Simulation summary

Q: What does HSE06 give for Sr on Ga's site in beta-Ga2O3 (space group C2/m) (charge 0, spin 1/2, on the Ga site with 6 O at a mean 2.00 Å, about C1 symmetry, nucleus: Sr with 7 O at 2.25 to 2.95 Å, part of the defect, 2.39 Å from the atom with the most spin) (remark: a lower, rearranged state exists)?
A: The nuclear quadrupole coupling constant of ⁸⁷Sr is 80.2 MHz, the η_EFG is 0.42, the spin-up minus spin-down electron count in the atom's Voronoi cell is 0.012 electrons, the integrated s spin density inside the atomic PAW sphere is 0.001 electrons, the l = 1 component of the spin population in the atom's PAW sphere is 0.009 electrons and the d-orbital spin population in the atom's PAW sphere is 0.004 electrons.

Q: What does HSE06 give for Sr on Ga's site in wurtzite GaN (space group P63mc) (charge +1, spin 1, about Cs symmetry, nucleus: Sr with 5 N at 2.30 to 3.00 Å, part of the defect, 2.34 Å from the atom with the most spin) (remark: the sign means little, as η is near 1)?
A: The nuclear quadrupole coupling constant of ⁸⁷Sr is 59.0 MHz and the η_EFG is 1.

Q: What does HSE06 give for Sr_Hf-Sr_Hf in ferroelectric orthorhombic HfO2 (charge -1, spin 1/2, about C1 symmetry, nucleus: Sr with 8 O at 2.33 to 2.96 Å, part of the defect, 2.33 Å from the atom with the most spin) (remark: the electron may be partly the host's own)?
A: The nuclear quadrupole coupling constant of ⁸⁷Sr is -84.2 MHz, the η_EFG is 0.60, the spin-up minus spin-down electron count in the atom's Voronoi cell is 0.023 electrons, the integrated s spin density inside the atomic PAW sphere is 0.007 electrons, the l = 1 component of the spin population in the atom's PAW sphere is 0.013 electrons and the d-orbital spin population in the atom's PAW sphere is 0.015 electrons.

Task: estimate the HSE06 result for the Hg_Ti defect in antiferrodistortive TiSrO3 (charge -1, spin 1/2, about C1 symmetry, nucleus: Sr with 11 O at 2.54 to 2.91 Å, 3.41 Å from the atom with the most spin, mean of 2 alike) (remark: this charge is never the stable one; some of the distortion may be the host's own).
Answer: nuclear quadrupole coupling constant of ⁸⁷Sr -14.3 MHz, η_EFG 0.43, spin-up minus spin-down electron count in the atom's Voronoi cell -0.002 electrons, integrated s spin density inside the atomic PAW sphere -0.001 electrons and d-orbital spin population in the atom's PAW sphere -0.001 electrons